Calculations on trigonal Al3 Ni2 Rh1 (space group P-3m1, No. 164) with DFT-PBE yield a computed VBM–CBM gap of 0.00 eV.
Measurements on AlSb (F-43m) find a band gap of 1.62 eV (cubic, 298 K). With DFT-r2SCAN, we obtain for zincblende AlSb a computed VBM–CBM gap of 1.49 eV.
Calculations on BaSrRuO4 (space group I4mm) (-3% biaxial strain in the (001) plane) with LAK yield a computed VBM–CBM gap of 0.00 eV.
As measured, unstrained VO2 (phase not stated) has a band gap of 0.67 eV (semiconducting state, below transition). With DFT-PBE, we obtain for rutile VO2 (space group P4_2/mnm, No. 136) (+2.25% [001]/[110] shear strain) a computed VBM–CBM gap of 0.00 eV.
With HSE06@PBE, we obtain for tetragonal Ba1 O6 Pb1 Zr2 (space group P4/mmm, No. 123) a computed VBM–CBM gap of 4.63 eV.
Calculations on trigonal Cd2 Ga2 O5 (space group P-3m1, No. 164) with GW (G0W0 from PBE) yield a computed VBM–CBM gap of 1.61 eV.
Calculations on Pb2ScTaO6 (space group P4/mmm) with DFT-PBEsol yield a computed VBM–CBM gap of 1.97 eV.
Calculations on monoclinic Co1 Ir2 Ru1 (space group C2/m, No. 12) (+1.6% (001) biaxial strain) with DFT-PBE yield a computed VBM–CBM gap of 0.00 eV.